First-principles data

SrMnSb2 (space group P4/nmm) by r²SCAN+DMFT at 600 K with a fixed double counting, paramagnetic, with an assumed rate for phonons (remark: with mostly assumed scattering, and sensitive to the k-mesh) → thermopower at 600 K from DMFT 13.4 μV K⁻¹
MnCo5Ga4 (space group R-3m), double counting: fixed, bands: r2scan, kelvin: 600 by r²SCAN+DMFT at 600 K with a fixed double counting, paramagnetic, with an assumed rate for phonons (remark: sensitive to the assumed scattering) → thermopower at 600 K from DMFT -14.2 μV K⁻¹